TaMoSi (P-62m) by r²SCAN-L => density of states N(E) averaged over approximately E_F ± 0.4 eV 0.388 states/eV per atom
Tl2TeCl4I2 (I4/m) by HSE06 => calculated band gap 2.62 eV
Hf2RhNiCu2Al2 (P-4m2), substitutional palladium on the rhodium site (Pd(Rh)), 1 in 4 by vdW-DF2 => density of states N(E) averaged over approximately E_F ± 0.4 eV 0.496 states/eV per atom
TaVPt2 (C2/m) by rVV10 => density of states N(E) averaged over approximately E_F ± 0.4 eV 0.858 states/eV per atom
Ti2MoSi2 (P4/mbm) by HSE06 => density of states N(E) averaged over approximately E_F ± 0.4 eV 0.333 states/eV per atom
Fe6InGaB (P-6) by LDA => formation energy per atom -0.05 eV/atom
BaCu2Al (P63/mmc) by HSE06 => calculated band gap 0.00 eV
Cu6TaVTe8 (P-4m2), neutral tellurium-on-copper antisite (Te(Cu)) (site 1 of 3), 32-atom cell by r2SCAN => total spin moment m_s of the cell 1 μB, largest single-site spin moment (m_max) 1.045 μB
YPdBC, (100) surface slab, about 9 Å thick (on the ordered crystal's own axes), with Pt for the outermost Pd by AM05 => density of states N(E) averaged over approximately E_F ± 0.2 eV 0.250 states/eV per atom
Ti5Cu (Cmmm) by HSE03 => density of states N(E) averaged over approximately E_F ± 0.4 eV 1.093 states/eV per atom
La3Pt3Ge (P-1), neutral La vacancy (15-fold site), 28-atom cell by HSE12 => density of states N(E) averaged over approximately E_F ± 0.4 eV 0.548 states/eV per atom
WPd2Ag (P4/mmm), substitutional gold on the silver site (Au(Ag)), 12.5% Au by PBEsol => density of states N(E) averaged over approximately E_F ± 0.4 eV 0.539 states/eV per atom
TaRuP (Pnma) by HSE06 => density of states N(E) averaged over approximately E_F ± 0.4 eV 0.192 states/eV per atom
Cu2ZnSiSe3Te (Cm) by r2SCAN => lattice parameter a 8.013 Å, b 7.930 Å, unit-cell edge length c 6.890 Å
Nb3MoS7Se (R3m), neutral missing sulfur atom (v(S)) (site 7 of 7), 36-atom cell, from the pure elements by GAM (remark: doubtful: it includes the strain energy of another functional's geometry) => formation energy 1.35 eV
Nb5Pt3O (P63/mcm), neutral platinum-on-niobium antisite (Pt(Nb)) (8-fold site), 36-atom cell, from the pure elements by OFR2 (remark: doubtful: it includes the strain energy of another functional's geometry) => formation energy 0.48 eV